DFT results

DFT (PBE) predicts that neutral antisite selenium on the silver sublattice in cubic AgSe (F-43m) (32-atom simulation cell) has an average outward breathing displacement of the defect's nearest neighbours of -0.029 Å and a maximum atomic displacement in the host lattice of 0.065 Å.
DFT (LDA) predicts that Hf substituting for Ti (next to 6 Ta and 8 W) in TiTaW2 (P-3m1) (16.7% Hf) has a near-Fermi-level density of states (DOS, window half-width ≈ 0.4 eV) of 0.999 states/eV per atom.
DFT (PBEsol) predicts that a neutral indium vacancy defect in rhombohedral ordered In0.5Al1.5O3 (R3) (40-atom supercell, elemental reference states) (remark: doubtful: it includes the strain energy of another functional's geometry) has a ΔE_f of 7.93 eV.
DFT (PBEsol) predicts that a (10-10) film of CrSb (about 10 Å thick, with P for the outermost Sb) has an electron work function of 4.53 eV.
DFT (r2SCAN) predicts that a neutral As vacancy in In3NPAs (P3m1) (24-atom cell, from the pure elements) has a ΔE_f of 1.72 eV.
DFT (LDA) gives rutile OsO2 a near-Fermi-level density of states (DOS, window half-width ≈ 0.2 eV) of 0.484 states/eV per atom.
DFT (PBEsol) predicts that a rock salt MgS(110) slab (film thickness 7.3 Å) has a conduction band minimum below the vacuum level of 3.43 eV.
DFT (LDA) gives a neutral Ba vacancy in Ba2BiTaO6 (I4/m) (30-atom cell, from the pure elements) (remark: doubtful: it includes the strain energy of another functional's geometry) a ΔE_f of 7.31 eV.
DFT (r2SCAN) predicts that a tetragonal Ti2VN3(001) slab (I4/mmm) (film thickness 6.3 Å) has a near-Fermi-level density of states (DOS, window half-width ≈ 0.2 eV) of 0.490 states/eV per atom.
DFT (PBE) predicts that CdHgZn2S4 (P3m1) has a formation energy from the elements of -0.56 eV/atom.
DFT (PBE) gives monoclinic Pb4S2SeTe (Cm) a length of lattice vector a of 14.55 Å, a lattice constant b of 4.381 Å, a unit cell dimension c of 7.584 Å and a cell angle beta (conventional cell) of 99.86 deg.
DFT (LDA) predicts that a neutral zinc vacancy defect in rhombohedral Mg2Cu3Zn (R-3m) (24-atom simulation cell) (remark: doubtful: the average over energy may be far from the value at the Fermi level itself, and can even change the other way) has a near-Fermi-level density of states (DOS, window half-width ≈ 0.4 eV) of 0.374 states/eV per atom.
vdW-DF-cx gives the (100) surface of Pb5SeTe4 (C2/m) (6.6 Å film) a calculated direct band gap of 0.602 eV.
PET-OMat-S (machine-learned potential) gives a rhombohedral Sn4As3(10-11) slab (R-3m) (film thickness 10.6 Å) a surface formation energy of 0.43 J m⁻².
DFT (PBE) predicts that a pyrite-type RhSe2(001) slab (Pa-3) (film thickness 12.2 Å) has a near-Fermi-level density of states (DOS, window half-width ≈ 0.2 eV) of 0.423 states/eV per atom.
DFT (r2SCAN) gives the (111) surface of vacancy-ordered double perovskite Cs2TeCl6 (Fm-3m) (12.1 Å film) a surface formation energy of 0.08 J m⁻².
PBE+D3(BJ) gives neutral lithium at an interstitial site in CdI2-type MgBr2 (biaxial ε_∥ = -0.5% on (0001), 27 atoms/cell) a maximum atomic displacement in the host lattice of 0.172 Å.
DFT (PBE) predicts that an arsenic-on-oxygen substitution (next to 1 Hf and 2 Ru) in orthorhombic HfRu2IrO8 (Immm) (1 of 16 replaced) has a near-Fermi-level density of states (DOS, window half-width ≈ 0.4 eV) of 0.519 states/eV per atom.
DFT (PBEsol) predicts that a neutral indium vacancy defect (next to 3 As and 3 P) in trigonal In3P2As (P-3m1) (24-atom simulation cell) has an average outward breathing displacement of the defect's nearest neighbours of 0.035 Å and a maximum atomic displacement in the host lattice of 0.116 Å.
DFT (PBE) gives the (010) surface of baddeleyite (ZrO2) (film thickness 10.5 Å) a surface formation energy of 2.20 J m⁻². Experimentally, ZrO2 (monoclinic, P21/c) has a mean surface energy of 2.9 J/m² (surface enthalpy, hydrated surface, averaged over facets, calorimetry on nanoparticles).
DFT (LDA) gives a 2D sheet of monoclinic Ge4SSeTe2 (Pm) (layer number N = 1) (remark: doubtful) a hole effective mass (harmonic mean over directions) of 0.389 m₀.
DFT (PBEsol) predicts that a neutral carbon vacancy defect (site 4 of 5) in rhombohedral TiSi4C5 (R3m) (40-atom simulation cell) (remark: doubtful: the moment doesn't fit the electron count, so bands are partly filled on this k-mesh) has a total spin magnetic moment of the cell of 1.127 μB and a largest on-site spin moment of 0.223 μB.
DFT (PBE) predicts that a neutral calcium vacancy defect in orthorhombic CaCu2O3 (Pmmn) (24-atom supercell, elemental reference states) has a ΔE_f of 6.83 eV.
DFT (r2SCAN) gives a Ge(001) slab (film thickness: 14.4 Å, termination: H) (remark: doubtful: it includes the strain energy of another functional's geometry) a surface energy referenced to the bulk and molecular H2 of 0.626 J m⁻².
SCAN gives orthorhombic Nb4SiGe2Sn3 (Imm2) a near-Fermi-level density of states (DOS, window half-width ≈ 0.4 eV) of 0.578 states/eV per atom.
DFT (PBEsol) predicts that a niobium-on-molybdenum substitution (site 3 of 3) in trigonal Ta3Mo3Al2C4 (P3m1) (11.1% Nb substitution) has a length of lattice vector a of 3.055 Å, a unit cell dimension c of 18.77 Å, a ⟨d⟩ from the doped site to its 3 NNs of 2.157 Å and a change in cell volume per atom of 0.417 %.
MS2 predicts that neutral antisite ruthenium on the tantalum sublattice in tetragonal TaRuN (P4/nmm) (24-atom supercell, elemental reference states) (remark: doubtful: it includes the strain energy of another functional's geometry) has a ΔE_f of 3.97 eV.
DFT (LDA) gives a neutral N-on-Al antisite in Ti2AlN (P63/mmc) (32-atom cell, from the pure elements) (remark: doubtful: it includes the strain energy of another functional's geometry) a ΔE_f of 1.18 eV.
MACE-MPA-0 (machine-learned potential) gives the (110) surface of rock-salt RbBr (Fm-3m) (9.7 Å film) a surface formation energy of 0.24 J m⁻².
DFT (LDA) predicts that a Heusler Co2MnSi(110) slab (Fm-3m) (film thickness 5.8 Å) has a magnetic moment of 0.97 μB/atom.
DFT (PBEsol) gives a rhombohedral Li2Ag(11-20) slab (R3m) (film thickness 4.4 Å) (remark: doubtful: it includes the strain energy of another functional's geometry) a surface formation energy of 0.62 J m⁻².
PBE+D3(BJ) gives a bismuth-on-selenium substitution (site 5 of 8) in trigonal TaWMo2Se8 (P3m1) (1 of 24 replaced) a ΔE_sub of 1.85 eV.